DFT results

rhombohedral Sb2 Se2 Te1 [R3̄m, #166], As_Te, substitution level 1/7 / PET-OMat-S+D3(BJ) (machine-learned potential) / substitution energy E_sub: 0.68 eV
trigonal Al1 B1 N2 [P3m1, #156], Ge_B, biaxial ε∥ = -1% on (0001), doping level 1/9 / DFT (PBEsol) / substitution energy E_sub: 3.31 eV
orthorhombic Br1 C1 N3 Y2 [Cmmm, #65], S_N (next to 4 Y), substitution level 1/12 / DFT (PBEsol) (remark: doubtful: it includes the strain energy of another functional's geometry) / substitution energy E_sub: 1.91 eV
monoclinic Cd1 Hg1 S1 Te1 [P2, #3], Sb_Te (next to 2 Cd and 2 Hg), substitution level 1/6 / PBE+D4 (remark: doubtful: it includes the strain energy of another functional's geometry) / substitution energy E_sub: 0.93 eV
triclinic Hg2 Te3 Zn1 [P1, #1], Bi_Te (site 5 of 6), substitution level 1/12 / MACE-MPA-0 (machine-learned potential) / substitution energy E_sub: 1.04 eV
triclinic Al2 Ga1 In1 Sb4 [P1, #1], Zn_Al (site 2 of 2), substitution level 1/8 / DFT (PBEsol) (remark: doubtful: it includes the strain energy of another functional's geometry) / substitution energy E_sub: 0.79 eV
Ge7Si [Pmn21], Sb substituting for Si, 1 in 4 / AM05 (remark: doubtful: it includes the strain energy of another functional's geometry) / substitution energy E_sub: 0.54 eV
monoclinic Nb1 O5 Ta1 [Pm, #6], N_O (next to 2 Ta), substitution level 1/20 / vdW-DF2 (remark: doubtful: it includes the strain energy of another functional's geometry) / substitution energy E_sub: 4.84 eV